First-principles data

Crystal, System, Theory, Remark, "Change in n-type Schottky barrier height, ΔSBH_n (positive with rising EWF) [eV]"
Y-for-Al substitution in the amorphous Al2O3 layer of an Ru(0001)-electrode stack, "interface 1, 2.4 Å from the electrode's outermost plane, site bonded to 3 O and 2 Ru, 10.5×10¹³ /cm²", HSE06, one site in one model; run without spin; only its sign was checked against measurements, 0.00